{"formula": "the bcc Mo(110) / bcc W(110) junction", "case": "the lowest in energy of 3 small samples, listed from the bottom up, strained by up to 0.3%, close-packed rows parallel, with about 25% of the atoms exchanged at random between the two interfacial planes", "xc": "DFT-r2SCAN", "remark": "the mixing is imposed, and needn't be stable", "shortest Mo-W distance (between the lower Mo and the upper W) [Å]": 2.73}